Calculated properties

Compound & System & Theory & Remark & Result \\
\hline
unsupported 5-cation-layer Hf0.5Zr0.5O2 (-111) slab cleaved from the monoclinic P21/c phase & Hf and Zr in alternate planes, with 1 × (O added as a peroxide) on each face per 44 Å² cell & one-shot HSE06 on r2SCAN+rVV10 orbitals and geometries & this method missed its lab check; the k-mesh can miss a band edge & E_vac − E_VBM(bulk) on the side with the higher vacuum level 8.15 eV; ionization energy from the bulk VBM at the surface with the lower vacuum level 8.13 eV \\
free-standing (111) slab of polar orthorhombic (Pca21) ZrO2 with 8 cation layers & polar axis c, with 1 × (OH⁻ added on the positive face and H⁺ added on the negative face) per 46 Å² cell & one-shot HSE06 on r2SCAN+rVV10 orbitals and geometries & not checked against measurements; sensitive to the arrangement of H; the k-mesh can miss a band edge & ionization energy at the positive polar face 7.29 eV; ionization potential (IP) of the negative polar face 6.75 eV; EA (positive polar face) 2.08 eV; EA of the negatively polarized surface 1.54 eV; calculated electronic band gap (counting any surface states) 5.21 eV \\
free-standing (210) slab of antipolar orthorhombic (Pbca) HfO2 with 7 cation layers & indexed on a 10.0 × 5.2 × 5.0 Å cell, bare & r2SCAN+rVV10 & the same calculation in HSE06 missed its lab check; the k-mesh can miss a band edge & E_vac − E_VBM(bulk) on the side with the higher vacuum level 6.50 eV; ionization energy from the bulk VBM at the surface with the lower vacuum level 6.39 eV \\